Computed values

Compound; System; Theory; Result
first transition state for Al–N bond cleavage in AlCl2(H2O)-NH2 (AlN cluster model) by H3PO4 in water; "3 further explicit waters, etchant at 1 mol/L, a path on which the metal first binds the new group; at this point: Al-O forms"; B3LYP-D4/C-PCM; "d(Al–N) for the bond to the leaving group 1.972 angstrom; imag. freq. (abs. value) 40 cm⁻¹; forming Al–O bond distance 3.067 angstrom; attack angle relative to the bond to the leaving group 67 degrees"
the second intermediate in the aqueous cleavage of the Al-N bond of AlF2(H2O)-NHAl(OH)2(H2O) (a cluster model of AlN) by HF2⁻; "3 further explicit waters, etchant at 1 mol/L, a path on which the metal first binds the new group; at this point: with the bond whole and a new group other than water on the metal"; B3LYP-D4/C-PCM; d(Al–N) for the bond to the leaving group 2.043 angstrom